At the r²SCAN+rVV10 level, Mo (100) (Im-3m) on WN (10-10) (P-6m2) shows an interfacial work of separation of 3.81 J m⁻², a minimum atom–atom distance between film and substrate of 2.04 Å and a contact potential difference of -1.23 eV. At the r²SCAN+rVV10 level, Ca2Si (011) (Pnma) on Cu2O (110) (Pn-3m) shows an interfacial work of separation of 3.02 J m⁻², a minimum atom–atom distance between film and substrate of 2.24 Å and an interfacial dipole of -1.42 eV. According to r²SCAN+rVV10, NbPd3 (112) (I4/mmm) on ZrB2 (0001) (P6/mmm) has an interfacial work of separation of 5.04 J m⁻², a minimum atom–atom distance between film and substrate of 2.25 Å and a contact potential difference of -1.22 eV. According to r²SCAN+rVV10, V3B2 (100) (P4/mbm) on ZnSnF6 (01-12) (R-3) (remark: this method failed a lab check: work of separation) has an interfacial work of separation of 2.79 J m⁻². According to r²SCAN+rVV10, R-3m Sb(0001) on Fm-3m Cu(100), fit 4 has an interfacial work of separation of 1.41 J m⁻², a minimum atom–atom distance between film and substrate of 2.48 Å and a contact potential difference of -0.531 eV. According to r²SCAN+rVV10, In (101) (I4/mmm) on Rh2P (111) (Fm-3m) has an interfacial work of separation of 2.08 J m⁻², a minimum atom–atom distance between film and substrate of 2.65 Å and a contact potential difference of -0.725 eV. At the r²SCAN+rVV10 level, P6/mmm NbB2(0001) on Fdd2 Y3Ge5(001) shows an interfacial work of separation of 3.64 J m⁻², a minimum atom–atom distance between film and substrate of 2.47 Å and a contact potential difference of 0.193 eV. According to r²SCAN+rVV10, Pbam Pb3O4(100) on F-43m InP(110) has an interfacial work of separation of 1.37 J m⁻², a minimum atom–atom distance between film and substrate of 1.57 Å and an interfacial dipole of 0.238 eV. According to r²SCAN+rVV10, I4/mmm WSi2(001) on Im-3m Cs(110), fit 3 has an interfacial work of separation of 1.01 J m⁻², a minimum atom–atom distance between film and substrate of 3.48 Å and a contact potential difference of 2.52 eV. At the r²SCAN+rVV10 level, V2AlC (0001) (P63/mmc) on Ti2N (110) (P42/mnm) shows an interfacial work of separation of 3.83 J m⁻², a minimum atom–atom distance between film and substrate of 2.41 Å and a contact potential difference of 1.53 eV. According to r²SCAN+rVV10, K2PtS2 (011) (Immm) on CaMg2As2 (10-11) (P-3m1) has an interfacial work of separation of 0.440 J m⁻², a minimum atom–atom distance between film and substrate of 2.60 Å and an interfacial dipole of -1.11 eV. According to r²SCAN+rVV10, Li (110) (Im-3m) on MnPt (101) (P4/mmm), lattice match 3 has an interfacial work of separation of 2.30 J m⁻², a minimum atom–atom distance between film and substrate of 2.56 Å and a contact potential difference of -1.77 eV. According to r²SCAN+rVV10, BaSiO3 (001) (P212121) on AgGaSe2 (101) (I-42d) has an interfacial work of separation of 0.526 J m⁻², a minimum atom–atom distance between film and substrate of 2.24 Å and an interfacial dipole of -1.78 eV. At the r²SCAN+rVV10 level, Fm-3m Mg2Ge(111) on Fm-3m Li2S(111) shows an interfacial work of separation of 0.464 J m⁻², a minimum atom–atom distance between film and substrate of 2.72 Å and an interfacial dipole of 1.16 eV. According to r²SCAN+rVV10, MoSe2 (0001) (P63/mmc) on K3Sb (0001) (P63/mmc) has an interfacial work of separation of 0.382 J m⁻², a minimum atom–atom distance between film and substrate of 3.15 Å and an interfacial dipole of 1.95 eV. According to r²SCAN+rVV10, ScRh3 (100) (Pm-3m) on ThSe (100) (Fm-3m) has an interfacial work of separation of 3.39 J m⁻², a minimum atom–atom distance between film and substrate of 2.50 Å and a contact potential difference of 2.35 eV. According to r²SCAN+rVV10, YB2 (10-11) (P6/mmm) on W (110) (Im-3m) has an interfacial work of separation of 3.68 J m⁻², a minimum atom–atom distance between film and substrate of 2.15 Å and a contact potential difference of -0.927 eV. According to r²SCAN+rVV10, TiN (100) (Fm-3m) on VB (010) (Cmcm), lattice match 2 has an interfacial work of separation of 2.82 J m⁻², a minimum atom–atom distance between film and substrate of 2.03 Å and a contact potential difference of -1.11 eV. At the r²SCAN+rVV10 level, P63mc AlN(11-20) on Pna21 MgSiN2(010) shows an interfacial work of separation of 4.89 J m⁻², a minimum atom–atom distance between film and substrate of 1.78 Å and an interfacial dipole of 0.424 eV. At the r²SCAN+rVV10 level, R-3m Sb2Te2Se(0001) on I4/mmm Tb2O2Te(101) shows an interfacial work of separation of 0.516 J m⁻², a minimum atom–atom distance between film and substrate of 3.19 Å and an interfacial dipole of 1.33 eV. At the r²SCAN+rVV10 level, R-3m KBiS2(10-14) on R3m GeTe(11-20), fit 2 shows an interfacial work of separation of 0.422 J m⁻², a minimum atom–atom distance between film and substrate of 2.34 Å and an interfacial dipole of -0.968 eV. According to r²SCAN+rVV10, TiSi (001) (Pnma) on CdTe (110) (F-43m) (remark: this method failed a lab check: work of separation) has an interfacial work of separation of 1.15 J m⁻². At the r²SCAN+rVV10 level, Cs2HgO2 (101) (I4/mmm) on Mg2Ge (111) (Fm-3m), lattice match 2 shows an interfacial work of separation of 0.799 J m⁻², a minimum atom–atom distance between film and substrate of 1.96 Å and an interfacial dipole of -2.45 eV. According to r²SCAN+rVV10, Pnma PdSi(011) on P21/c MoO2(10-1) has an interfacial work of separation of 1.54 J m⁻², a minimum atom–atom distance between film and substrate of 1.66 Å and a contact potential difference of -0.0194 eV.